Calculations on the band of the bend of OH bonded to Si (one mode per cell) at the reacting site after the step O-H* + Hf(OEt)4 → O-Hf(OEt)3* + EtOH on OH-terminated α-cristobalite SiO<sub>2</sub>(101) with 4.9 single Si-OH groups per nm² (in-plane cell area of 1.6 nm²) with rev-vdW-DF2 (remark: such values missed their lab check in r2SCAN+rVV10; the product may have lower forms) yield a harmonic wavenumber of 1122 cm-1.